Compound  Space group  Case  Method  Result
GeSeTe  -  2D form, +0.5% in-plane biaxial strain  DFT-r2SCAN  avg. NN distance r_NN 2.661 angstrom; vertical distance between the top and bottom atoms 3.243 angstrom; shortest Te nearest-neighbour distance 2.808 angstrom; maximum first-shell Te–neighbour separation r_max 2.808 angstrom
Ba3Li3CdAu4  Cm  on the lattice of Ba3Mg3CdAu4  DFT-PBEsol  avg. NN distance r_NN 2.963 angstrom; ⟨d_NN⟩ (Li site, 10-fold coordination) 3.179 angstrom
Sc2YAlN4  P4mm  on the lattice of Sc2InAlN4  DFT-HSE06  avg. NN distance r_NN 2.100 angstrom; ⟨d_NN⟩ (Y site, 6-fold coordination) 2.256 angstrom
Co6NiTa2V2  No. 156  under biaxial strain of -4.5% in the (0001) plane, other dimensions fixed  DFT-r2SCAN  avg. NN distance r_NN 2.306 angstrom; shortest Co nearest-neighbour distance 2.193 angstrom; maximum first-shell Co–neighbour separation r_max 2.823 angstrom
MnGa6  Cmcm  -  DFT-PBEsol  avg. NN distance r_NN 2.498 angstrom; cell parameter a 7.469 angstrom; lattice constant c 8.874 angstrom; average distance from the Ga site to its first coordination shell 2.849 angstrom
La2O3  No. 62  under biaxial strain of +1% in the (100) plane, other dimensions fixed  DFT-r2SCAN  avg. NN distance r_NN 2.415 angstrom; shortest O nearest-neighbour distance 2.367 angstrom; maximum first-shell O–neighbour separation r_max 2.807 angstrom
LaSb  No. 123  in the PuSb lattice  DFT-PBEsol  avg. NN distance r_NN 3.217 angstrom; ⟨d_NN⟩ (La site, 12-fold coordination) 3.295 angstrom
CHgMn2  No. 166  120° spin-spiral state  DFT-PBEsol  avg. NN distance r_NN 2.179 angstrom
Li2MoNaO4  No. 121  in the NaLi2CrO4 lattice  DFT-r2SCAN  avg. NN distance r_NN 1.914 angstrom; ⟨d_NN⟩ (Mo site, 4-fold coordination) 1.836 angstrom
Ag2As2Cs3K  No. 6  in the Cs3KAg2P2 lattice  DFT-HSE06  avg. NN distance r_NN 3.071 angstrom; ⟨d_NN⟩ (As site, 2-fold coordination) 2.535 angstrom
Ni2Ru3Y  No. 191  in the YFe3Ni2 lattice  DFT-PBEsol  avg. NN distance r_NN 2.485 angstrom; ⟨d_NN⟩ (Ru site, 8-fold coordination) 2.430 angstrom
BaCoP2V  No. 119  in the SrVCoP2 lattice  DFT-PBEsol  avg. NN distance r_NN 2.445 angstrom; ⟨d_NN⟩ (Ba site, 20-fold coordination) 3.440 angstrom